Simulation summary

GGA-PBE predicts that hexagonal close-packed Ag (remark: without LO-TO splitting) has a maximum zone-center phonon frequency (no LO-TO splitting) of 155 cm-1.